SiH2(NMe2)2 adsorbed on bare monoclinic HfO2(-111), not dissociated, surface concentration 0.76E14 cm-2 by r2SCAN+rVV10 => adsorption-induced deformation energy of the surface 1.37 eV, adsorbate deformation energy 3.23 eV, interaction energy between the distorted adsorbate and distorted surface -6.97 eV, ΔE_c,nl on adsorption (nonlocal dispersion term) -0.79 eV
W(NtBu)2(NMe2)2 adsorbed on α-cristobalite SiO2(101) with 4.9 Si-CH3 per nm², not dissociated, surface concentration 0.61E14 cm-2 by r2SCAN+rVV10 => adsorption-induced deformation energy of the surface 0.01 eV, adsorbate deformation energy 0.02 eV, interaction energy between the distorted adsorbate and distorted surface -0.63 eV, ΔE_c,nl on adsorption (nonlocal dispersion term) -0.51 eV